Simulation summary

compound & system & theory & remark & log₁₀ of the reaction probability per gas-surface collision at 300 °C, without blocking by the layer \\
\hline
reaction Ir(EtCp)(cod)* → Ir(cyclo[CCH2CH2CHCHCH2CH2CH])(EtCp)* + H* on Ir(211) precovered with 7.7 NH per nm² & 1.82 nm² cell, cod: 1,5-cyclooctadiene & harmonic transition-state theory on RPBE//rev-vdW-DF2 & any barrier to entering the layer is left out; may be too fast, as any rise to the separated fragments isn't counted & -22.1 \\
reaction HI* → H* + I* on Rh(111) precovered with 1.9 (Cp) per nm² & 1.57 nm² cell & harmonic transition-state theory on rev-vdW-DF2 & this method missed its lab check on clean surfaces' barriers; any barrier to entering the layer is left out; the saddle is mainly another motion than the bond's breaking & 0.0 \\
dissociation of adsorbed H2O2 into adsorbed OOH and H on CO-precovered Mo(110) (12.5 CO per nm²) & 1.12 nm² cell & harmonic transition-state theory on optB88-vdW//rev-vdW-DF2 & the same calculation in rev-vdW-DF2 missed its lab check on clean surfaces' barriers; the barrier may be far too high, as the path may not begin at the reactant's lowest pose; any barrier to entering the layer is left out; only an estimate, as no saddle converged; may be too fast, as any rise to the separated fragments isn't counted; a reactant or product has no intact minimum & -4.9 \\
reaction RuCp2* → Ru(cyclo[CCHCHCHCH])(Cp)* + H* on Ru(0001) precovered with 7.5 CO per nm² & 1.59 nm² cell & harmonic transition-state theory on r²SCAN+rVV10//rev-vdW-DF2 & the same calculation in rev-vdW-DF2 missed its lab check on clean surfaces' barriers; any barrier to entering the layer is left out; may be too fast, as any rise to the separated fragments isn't counted & 0.0 \\